At the PBEsol level, ScPt2Al3 [P6/mmm] shows a density of states within about 0.2 eV of the Fermi level of 0.433 states/eV per atom, a shear modulus (Hill average) of 73.61 GPa, a Young's modulus (Hill average) of 188.9 GPa, an elastic constant C11 of 213.7 GPa, an elastic constant C12 of 90.74 GPa and an elastic constant C13 of 96.48 GPa.

According to MS-PBEl, Au2Sn [I4/mcm] (remark: doubtful) has a density of states within about 0.2 eV of the Fermi level of 0.314 states/eV per atom.

According to LDA, NiAl3 [Pmmm] has a density of states within about 0.2 eV of the Fermi level of 0.399 states/eV per atom.

At the r²SCAN+rVV10 level, Zr2CoSi2 [C2/m] (uniaxial strain ε = -0.8% along [010]) shows a density of states within about 0.2 eV of the Fermi level of 0.666 states/eV per atom, an energy relative to the unstrained cell of 0.654 meV/atom and a uniaxial stress, positive in tension of -1.597 GPa.